Task: estimate the r2SCAN result for Cd substituting for Al (CdAl) (8-fold site) in CoNi2Cu3Al6 in Cmmm (4.17% Cd).
Answer: N(E) within ~0.4 eV of EF 0.280 states/eV per atom, spin polarization near the Fermi level -7.22 %, net spin magnetic moment per cell 2.605 μ_B and maximum spin magnetic moment on a single atom 0.734 μ_B

Q: What does PBEsol give for InBi in P4/nmm (remark: doubtful: it relaxed to a cell whose proportions differ from the given one's by over 8%)?
A: The N(E) within ~0.4 eV of EF is 0.312 states/eV per atom.

Q: What does GAM give for Sc substituting for Yb (ScYb) in YbNiAl in P31m (1 in 9)?
A: The N(E) within ~0.4 eV of EF is 0.624 states/eV per atom.

Q: What does r2SCAN give for the neutral Ni vacancy (VNi) in PtNi2B in Cmcm (24-atom cell)?
A: The N(E) within ~0.4 eV of EF is 0.653 states/eV per atom.

Task: estimate the r²SCAN+SOC result for Pb substituting for Tl (PbTl) (site 2 of 2) in AuTlSb in Pna2_1 (1 in 8).
Answer: N(E) within ~0.4 eV of EF 0.306 states/eV per atom

Task: estimate the BEEF-vdW result for Zn substituting for Mn (site 2 of 3) in Mn3Fe2Pd2Ni3 in P4mm (16.7% Zn).
Answer: N(E) within ~0.4 eV of EF 0.716 states/eV per atom, spin polarization near the Fermi level -42.31 %, net spin magnetic moment per cell 34.24 μ_B and maximum spin magnetic moment on a single atom 3.583 μ_B

Q: What does MS-B86bl give for Pd3AgCu2 in P4/mmm?
A: The N(E) within ~0.4 eV of EF is 1.075 states/eV per atom.

Q: What does PBEsol give for Si substituting for As (site 2 of 3) in Sr2MnCu3As4 in P-4m2 (1 in 16) (remark: not the ground state)?
A: The N(E) within ~0.4 eV of EF is 0.365 states/eV per atom, the spin polarization near the Fermi level is -16.94 %, the net spin magnetic moment per cell is 17.42 μ_B and the maximum spin magnetic moment on a single atom is 3.693 μ_B.

Q: What does r2SCAN give for Cu11Al in P-62m (remark: doubtful)?
A: The N(E) within ~0.4 eV of EF is 0.267 states/eV per atom.

Task: estimate the BLYP result for B19 MoPt.
Answer: N(E) within ~0.4 eV of EF 0.701 states/eV per atom

Task: estimate the PBEsol result for the neutral Mo vacancy (VMo) in MoSi in P4/nmm (32-atom cell).
Answer: N(E) within ~0.4 eV of EF 0.404 states/eV per atom

Q: What does HSE06 give for YAg2Al in Fm-3m (remark: doubtful: the k-mesh, or the interpolation on it, may be too coarse)?
A: The N(E) within ~0.4 eV of EF is 0.404 states/eV per atom.

Q: What does r²SCAN+rVV10 give for ScCo2 in P63/mmc?
A: The N(E) within ~0.4 eV of EF is 0.890 states/eV per atom, the spin polarization near the Fermi level is -47.46 % and the maximum spin magnetic moment on a single atom is 1.691 μ_B.

Q: What does MS-B86bl give for MgRh2Al in Fm-3m (remark: doubtful)?
A: The N(E) within ~0.4 eV of EF is 0.323 states/eV per atom.

Q: What does HSE06 give for As substituting for P in Ba8Pd3P in R-3m (1 in 4)?
A: The N(E) within ~0.4 eV of EF is 0.648 states/eV per atom.

Task: estimate the PBEsol result for IrIn6 in P4/mmm.
Answer: N(E) within ~0.4 eV of EF 0.463 states/eV per atom

Task: estimate the r2SCAN result for the neutral Zn vacancy (VZn) (site 2 of 3) in ScAu4Zn3 in P4/mmm (32-atom cell).
Answer: N(E) within ~0.4 eV of EF 0.323 states/eV per atom

Q: What does r²SCAN+rVV10 give for P substituting for Se (PSe) (site 3 of 3) in ZrMoSe3Te in P3m1 (1 in 12)?
A: The N(E) within ~0.4 eV of EF is 0.328 states/eV per atom.

Q: What does TM give for Pt12AgZn3 in P4/mmm?
A: The N(E) within ~0.4 eV of EF is 0.779 states/eV per atom.

Q: What does LDA give for K2TaBr4I2 in I4/mmm?
A: The N(E) within ~0.4 eV of EF is 0.611 states/eV per atom.

Q: What does r²SCAN+SOC give for Zr substituting for Hf (ZrHf) (10-fold site) in Hf4Ni3P8 in P-4m2 (12.5% Zr)?
A: The N(E) within ~0.4 eV of EF is 0.395 states/eV per atom.

Task: estimate the PBEsol result for Co5Rh2Ni in Cm.
Answer: N(E) within ~0.4 eV of EF 1.287 states/eV per atom, spin polarization near the Fermi level -36.56 % and maximum spin magnetic moment on a single atom 1.803 μ_B

Q: What does r2SCAN give for Sn substituting for Si (SnSi) in NiSi in Pmmn (1 in 16) (remark: doubtful: the cells may differ in a second way, such as a distortion that only some of them made, so their differences needn't come from the stated change)?
A: The N(E) within ~0.4 eV of EF is 0.291 states/eV per atom.

Q: What does r2SCAN give for substitutional Be (BeSn) in alpha-Sn (1 in 32)?
A: The N(E) within ~0.4 eV of EF is 0.253 states/eV per atom.

Task: estimate the HSE06+D3(BJ) result for the neutral Pt self-interstitial (Pt(i)) in HfNbPtS6 in P3m1 (36-atom cell).
Answer: N(E) within ~0.4 eV of EF 0.208 states/eV per atom

Q: What does r2SCAN give for the neutral As vacancy (VAs) in La4GeAsS2 in P2/m (32-atom cell)?
A: The N(E) within ~0.4 eV of EF is 0.386 states/eV per atom.

Task: estimate the HSE03 result for the neutral Pd vacancy (VPd) (next to 3 Lu and 6 Sn) in LuPdSn in P31m (27-atom cell).
Answer: N(E) within ~0.4 eV of EF 0.357 states/eV per atom

Q: What does HSE06 give for the neutral Ti vacancy (VTi) (site 1 of 3) in Ti5WRu4 in P4/mmm (40-atom cell)?
A: The N(E) within ~0.4 eV of EF is 0.453 states/eV per atom.

Q: What does HSE12 give for Y substituting for Ti (YTi) in Ti3Se4 in P6_3/m (1 in 12)?
A: The N(E) within ~0.4 eV of EF is 0.326 states/eV per atom.

Task: estimate the r2SCAN result for Au substituting for Rh (AuRh) in HfRh2Ga in P4/mmm (1 in 16).
Answer: N(E) within ~0.4 eV of EF 0.503 states/eV per atom

Task: estimate the PBEsol result for the neutral Au vacancy (VAu) in AuCu7 in Fm-3m (32-atom cell).
Answer: N(E) within ~0.4 eV of EF 0.316 states/eV per atom

Task: estimate the MS-B86bl result for Se substituting for N (SeN) in Sc4InGaN2 in P-6m2 (1 in 8).
Answer: N(E) within ~0.4 eV of EF 0.460 states/eV per atom